DFT results

PBE+D3(BJ) run on HfVS4 in P-6m2, No. 187, +1.6% biaxial strain in the (0001) plane, other dimensions held finished: magnetic moment = 0.13 Bohr magnetons per atom
LDA run on NbMo2ReS8 in P3m1 finished: magnetic moment = 0.01 Bohr magnetons per atom
GGA-PBEsol run on Fe3Ni3O8 in Imm2, No. 44, +0.8% uniaxial strain along [001] (remark: doubtful) finished: magnetic moment = 0.43 Bohr magnetons per atom
revPBE run on MnOsCoNi5 in Pmm2, No. 25 finished: magnetic moment = 0.83 Bohr magnetons per atom
LAK run on MnWSb2 in P-3m1, No. 164 finished: magnetic moment = 0.91 Bohr magnetons per atom
SCAN run on alpha-MnS in Fm-3m (remark: not the ground state) finished: magnetic moment = 2.45 Bohr magnetons per atom
r²SCAN run on Mn2FePtPd4 in Pmm2, No. 25 (remark: not the ground state) finished: magnetic moment = 1.64 Bohr magnetons per atom
LDA run on NbMoCo6 in P-6m2, No. 187 (remark: doubtful) finished: magnetic moment = 0.00 Bohr magnetons per atom
GGA-PBEsol run on Mn2Co2N in Cmmm, No. 65, +4.5% shear strain between [010] and [100] finished: magnetic moment = 1.32 Bohr magnetons per atom
LDA run on BaCdVO4 in I4mm finished: magnetic moment = 0.11 Bohr magnetons per atom
LDA run on FeMo2 in P-3m1, No. 164, P-3m1 order with 42% unlike pairs finished: magnetic moment = 0.65 Bohr magnetons per atom
LDA (VWN) run on MnBr2 in R-3m, No. 166 (remark: not the ground state) finished: magnetic moment = 1.67 Bohr magnetons per atom